SiF2/Ru(0001) adsorption system / rev-vdW-DF2 / minimum bond length from adsorbed-species silicon to surface ruthenium: 2.39 angstrom / length of the longest F-Si bond within the adsorbed species: 1.62 angstrom